CeAg2CsCl6 (R3) by DFT (PBEsol) → elastic constant C44 5.22 GPa, largest spin moment on one atom 0.972 μB, Poisson's ratio (Hill average) 0.403, longitudinal speed of sound in a polycrystal 2.908 km/s, transverse speed of sound in a polycrystal 1.173 km/s, elastic Debye temperature 130.3 K
copper scandium selenide (CuScSe$_{2}$) (Pmm2), 0.5 GPa by r²SCAN+D3(BJ) → lowest optical phonon at the zone centre (negative if imaginary) 120.7 cm⁻¹
BeSTeZn (Pm) by r²SCAN+SOC → volume 21 Å³/atom
Al$_{2}$Ba$_{2}$Ga$_{2}$SSe$_{7}$ (Cm) by DFT (PBEsol) → longitudinal speed of sound in a polycrystal 3.432 km/s, transverse speed of sound in a polycrystal 1.931 km/s, elastic Debye temperature 211.6 K